Calculated properties

At the r2SCAN meta-GGA level, an O atom (bonded to 2 In, 1 Ga and 1 Zn; 3.53 Å from the defect) at an O vacancy holding one H (charge -1; as H on metal; the missing O was bonded to 2 In and 1 Ga; nearest metals In at 1.4 Å, In at 2.1 Å, Ga at 2.7 Å, Ga at 3.2 Å and Zn at 3.2 Å) in low-density a-InGaZnO4 model with ρ = 5.53 g·cm⁻³ (remark: not checked against measurements; a learned potential made the glass; it may ionize in a larger cell; metals trap two of the electrons, and in HSE06 such forms are almost never as stable as charge +1; without the cell's charged background, about 0.2 eV higher per unit of positive charge; with the core hole its sign may differ) shows an initial-state O 1s binding-energy shift (relative to its element's mean in the defect-free film) of 0.30 eV and an initial-state O 1s binding-energy shift (relative to the same atom without the defect) of -0.20 eV.
At the r2SCAN meta-GGA level, an O atom (bonded to 4 In; 2.65 Å from the defect) at an O vacancy holding one H (charge -1; as H on metal; the missing O was bonded to 3 In; nearest metals In at 2.1 Å, In at 2.2 Å, In at 2.3 Å, In at 2.6 Å and In at 3.6 Å) in amorphous In-Ga-Zn-O (In:Ga:Zn = 10:1:1) (remark: not checked against measurements; a learned potential made the glass; it may ionize in a larger cell; metals trap two of the electrons, and in HSE06 such forms are almost never as stable as charge +1; without the cell's charged background, about 0.2 eV higher per unit of positive charge; with the core hole its sign may differ) shows an initial-state O 1s binding-energy shift (relative to its element's mean in the defect-free film) of 0.26 eV and an initial-state O 1s binding-energy shift (relative to the same atom without the defect) of 0.04 eV.
At the r2SCAN meta-GGA level, an O atom (bonded to 1 In and 2 Ga; 2.67 Å from the defect) at an O vacancy (charge +2; the missing O was bonded to 2 In and 1 Ga; nearest metals In at 2.3 Å, In at 2.4 Å, Ga at 2.6 Å, Zn at 3.4 Å and Ga at 3.5 Å) in amorphous In-Ga-Zn-O (In:Ga:Zn = 3:1:2) (remark: not checked against measurements; a learned potential made the glass; without the cell's charged background, about 0.2 eV higher per unit of positive charge; with the core hole its sign may differ) shows an initial-state O 1s binding-energy shift (relative to its element's mean in the defect-free film) of 0.50 eV and an initial-state O 1s binding-energy shift (relative to the same atom without the defect) of 0.06 eV.
According to r2SCAN meta-GGA, an O atom (bonded to 1 In and 3 Zn; 3.36 Å from the defect) at an O vacancy holding two H (charge +2; as one H on metal and a hydroxyl; the missing O was bonded to 1 In and 3 Zn; nearest metals Zn at 1.9 Å, Zn at 1.9 Å, In at 2.4 Å, Zn at 2.5 Å and Zn at 3.0 Å) in amorphous In-Zn-O with In:Zn = 1:3 (remark: not checked against measurements; a learned potential made the glass; without the cell's charged background, about 0.2 eV higher per unit of positive charge; with the core hole its sign may differ) has an initial-state O 1s binding-energy shift (relative to its element's mean in the defect-free film) of 0.44 eV and an initial-state O 1s binding-energy shift (relative to the same atom without the defect) of 0.37 eV.
According to r2SCAN meta-GGA, an O atom (bonded to 1 In, 1 Ga and 2 Zn; 3.79 Å from the defect) at an O vacancy holding one H (charge -1; as H on metal; the missing O was bonded to 2 In and 2 Zn; nearest metals Zn at 1.6 Å, In at 1.9 Å, Zn at 2.3 Å, In at 2.8 Å and Zn at 3.5 Å) in amorphous In-Ga-Zn-O (In:Ga:Zn = 1:1:2) (remark: not checked against measurements; a learned potential made the glass; metals trap two of the electrons, and in HSE06 such forms are almost never as stable as charge +1; without the cell's charged background, about 0.2 eV higher per unit of positive charge; with the core hole its sign may differ) has an initial-state O 1s binding-energy shift (relative to its element's mean in the defect-free film) of -0.31 eV and an initial-state O 1s binding-energy shift (relative to the same atom without the defect) of -0.48 eV.
At the r2SCAN meta-GGA level, an O atom (bonded to 1 In and 3 Zn; 2.87 Å from the defect) at an O vacancy (charge 0; the missing O was bonded to 1 In and 3 Zn; nearest metals In at 1.7 Å, Zn at 1.7 Å, Zn at 1.7 Å, Zn at 2.6 Å and Zn at 3.3 Å) in amorphous In-Zn-O with In:Zn = 1:1 (remark: not checked against measurements; a learned potential made the glass; with the core hole its sign may differ) shows an initial-state O 1s binding-energy shift (relative to its element's mean in the defect-free film) of 0.10 eV and an initial-state O 1s binding-energy shift (relative to the same atom without the defect) of 0.25 eV.